compound & space group & case & method & remark & calculated minimum direct band gap [eV] & measured \\
\hline
tetragonal indium gallium aluminum phosphide In$_2$GaAl$_2$P$_5$ & I$\bar{4}$m2 & - & GGA-PBEsol & - & 1.405 & - \\
monoclinic Ag$_2$B$_2$SeTe$_3$ & C2 & (001) biaxial strain, ε = +1.5% & r²SCAN0 & - & 2.662 & - \\
WO3 & Pnma & - & GGA-PBEsol & - & 0.699 & WO3 (P21/c): smallest direct gap 3.5 eV (direct optical gap, photoelectrochemical) \\
monoclinic zirconium telluride ZrTe$_2$ & P2$_1$/m & - & GGA-PBEsol & doubtful: the gap is so narrow that the bands may be crossed or inverted & 0.360 & - \\